DFT results

Calculations on a Hf substitutional on Ti (HfTi) (12-fold site) in Ti₄Ga₂AlGe₅ (C2) (1-in-16 replacement) with HSE12 yield a density of states within about 0.4 eV of the Fermi level of 0.321 states/eV per atom.

With r2SCAN+rVV10, we obtain for L10 NiFe a density of states within about 0.4 eV of the Fermi level of 0.614 states/eV per atom, a spin polarisation near the Fermi level of -57.95 % and a largest spin moment on one atom of 2.962 μB. Measurements on Fe0.5Ni0.5 (alloy, Fm-3m) find an ordered moment of 2.6 μB (for Fe, neutron diffraction and magnetometry).

Calculations on a neutral N monovacancy (VN) (site 3 of 5) in Hf₈CN₇ (P2/m) (supercell size: 32 atoms) with HSE06 yield a density of states within about 0.4 eV of the Fermi level of 0.205 states/eV per atom.

With r2SCAN, we obtain for a neutral Pt-on-P antisite defect (PtP) in BaPt₂P (I4₁/amd) (supercell size: 32 atoms) a density of states within about 0.4 eV of the Fermi level of 0.312 states/eV per atom.

With HSE12s, we obtain for an Al substitutional on Si (AlSi) (4-fold site) in La₂Au₄GaSi₃ (C222) (1-in-9 replacement) a density of states within about 0.4 eV of the Fermi level of 0.278 states/eV per atom.

With r2SCAN, we obtain for a vanadium substitutional on Mn (site 2 of 4) in Mn₁₃Si₃ (Pm3̄m) (1-in-26 replacement) (remark: doubtful) a density of states within about 0.4 eV of the Fermi level of 0.558 states/eV per atom, a spin polarisation near the Fermi level of 94.57 %, a net spin moment of the cell of 12 μB and a largest spin moment on one atom of 3.622 μB.

Calculations on a neutral Co monovacancy (VCo) (7-fold site) in Co₉Se₈ (I4/mmm) (supercell size: 34 atoms) with PBEsol yield a density of states within about 0.4 eV of the Fermi level of 0.551 states/eV per atom.

With HSE03, we obtain for a Mo substitutional on Nb (MoNb) (site 3 of 6) in Nb₁₄WPt (Cmmm) (1-in-28 replacement) a density of states within about 0.4 eV of the Fermi level of 0.856 states/eV per atom.

Calculations on CaHf₅Al₂N₂ (P1) (closely spaced dopants) with HSE06 yield a density of states within about 0.4 eV of the Fermi level of 0.398 states/eV per atom.

Calculations on a neutral Y monovacancy (VY) (site 2 of 4) in Y₈C₄Bi (C2/m) (supercell size: 26 atoms) with PBEsol yield a density of states within about 0.4 eV of the Fermi level of 0.668 states/eV per atom.

Calculations on Pt substituting for Ag in AgGa2Al5 (C2/m) (1 in 4) with PBEsol yield a density of states within about 0.4 eV of the Fermi level of 0.354 states/eV per atom.

With r2SCAN, we obtain for a neutral Ir-on-Zr antisite defect (IrZr) in ZrIr₅P (P4/mmm) (supercell size: 28 atoms) a density of states within about 0.4 eV of the Fermi level of 0.585 states/eV per atom.